We ran r2SCAN meta-GGA on an isolated 1.83 nm thick (110) slab of Al (Fm-3m) (13-layer slab at 300 K, current in the [1-10] direction, from site projections within atomic spheres) and found that its ballistic conductance projected onto layer 7 from the top, normalized to the total is 7.4 %.
When a free-standing 0.95 nm diameter [001] nanowire of TiAl (P4/mmm) (indices of the four-atom cell, 18 atoms per repeat, as Al9Ti9, 300 K, current along the wire, by projection on atomic spheres) is calculated with r2SCAN meta-GGA (remark: magnetic here, unlike the bulk, perhaps spuriously; a lower magnetic state may have been missed), the relative contribution of under-coordinated atoms to the ballistic conductance is 85.0 %.
When a free-standing 0.62 nm thick (111) film of NiSi2 (Fm-3m) (6 atomic layers, both faces Si-terminated and cut 0.78 Å above the next Ni layer, with 8 F atoms/nm² adsorbed in an ordered layer on the top face, 300 K, current along [10-1], by projection on atomic spheres) is calculated with r2SCAN meta-GGA, the proportion of the total ballistic conductance G_bal in the fluorine adlayer is 3.3 %, the fraction of the ballistic conductance carried by layer 1 from the top (Si) is 8.4 %, the fraction of the ballistic conductance carried by layer 2 from the top (Ni) is 33.1 %, the fraction of the ballistic conductance carried by layer 3 from the top (Si) is 7.2 %, the fraction of the ballistic conductance carried by layer 4 from the top (Si) is 7.8 % and the fraction of the ballistic conductance carried by layer 5 from the top (Ni) is 30.0 %.
When an isolated 1.73 nm thick (111) slab of NiAl (Pm-3m) (thickness 21 atomic layers, two Al-terminated surfaces, T = 300 K, I ∥ [10-1], resolved by atomic-sphere weights) is calculated with r2SCAN meta-GGA, the fraction of the ballistic conductance carried by layer 7 from the top (Al) is 0.8 %, the fraction of the ballistic conductance carried by layer 8 from the top (Ni) is 9.1 %, the fraction of the ballistic conductance carried by layer 9 from the top (Al) is 0.9 %, the fraction of the ballistic conductance carried by layer 10 from the top (Ni) is 9.5 % and the fraction of the ballistic conductance carried by layer 11 from the top (Al) is 0.9 %.
When an isolated 1.2 nm thick (110) slab of CoAl (Pm-3m) (thickness: 6 atomic layers, top-side adsorbate: ordered H at 8.9 atoms/nm², temperature: 300 K, transport direction: [001], partitioning: atomic-sphere projection) is calculated with DFT (PBEsol), the G_layer/G_total (ballistic, layer 6 from the top, Al/Co) is 33.6 %.
When an isolated 0.63 nm thick (100) slab of Mo (Im-3m) (thickness: 4 atomic layers, top-side adsorbate: ordered F at 10.1 atoms/nm², temperature: 300 K, transport direction: [001], partitioning: atomic-sphere projection) is calculated with r2SCAN meta-GGA, the proportion of the total ballistic conductance G_bal in the fluorine adlayer is 1.6 %, the ballistic conductance projected onto layer 1 from the top, normalized to the total is 26.6 %, the ballistic conductance projected onto layer 2 from the top, normalized to the total is 16.1 %, the ballistic conductance projected onto layer 3 from the top, normalized to the total is 15.3 % and the ballistic conductance projected onto layer 4 from the top, normalized to the total is 40.5 %.
When a free-standing 3.02 nm thick (111) film of W (Im-3m) (33 atomic layers, 300 K, current along [10-1], by projection on atomic spheres) is calculated with r2SCAN meta-GGA, the ballistic conductance projected onto layer 13 from the top, normalized to the total is 2.8 %, the ballistic conductance projected onto layer 14 from the top, normalized to the total is 3.0 %, the ballistic conductance projected onto layer 15 from the top, normalized to the total is 3.0 %, the ballistic conductance projected onto layer 16 from the top, normalized to the total is 3.1 % and the ballistic conductance projected onto layer 17 from the top, normalized to the total is 3.1 %.
When an isolated 1.02 nm thick (100) slab of RuSi (Pm-3m) (thickness 7 atomic layers, two Si-terminated surfaces, T = 300 K, I ∥ [010], resolved by atomic-sphere weights) is calculated with r2SCAN meta-GGA (remark: magnetic here, unlike the bulk, perhaps spuriously; functionals differ widely on its moments), the fraction of the ballistic conductance carried by layer 1 from the top (Si) is 15.9 %, the fraction of the ballistic conductance carried by layer 2 from the top (Ru) is 22.0 %, the fraction of the ballistic conductance carried by layer 3 from the top (Si) is 3.9 % and the fraction of the ballistic conductance carried by layer 4 from the top (Ru) is 16.5 %.